{"formula": "hexagonal tantalum mononitride", "sg": "#187", "case": "vacancy-mediated Na diffusion, Ta-site substitutional–vacancy pair, vacancy also on the Ta site", "xc": "PBEsol on r2SCAN geometries", "remark": "not checked against measurements; a structure wasn't relaxed in its final electronic state; activation energies built on it missed their lab check", "migration barrier (within the (001) plane) [eV]": 3.05, "upper bound on the migration barrier (in all three dimensions) [eV]": 4.47, "top of the highest hop in which the guest moves (above the lowest guest-vacancy pair) [eV]": 0.75}
{"formula": "cubic zirconium monocarbide", "sg": "#225", "case": "diffusion of interstitial Ag", "xc": "DFT (r2SCAN)", "remark": "not checked against measurements", "migration barrier (in all three dimensions) [eV]": 2.48, "solution energy at the highest saddle (against bulk Ag) [eV]": 9.72, "energy of the true interstitial above the lowest form, where it takes a host atom's site [eV]": 1.55, "migration barrier as a true interstitial, never resting on a host atom's site [eV]": 0.93}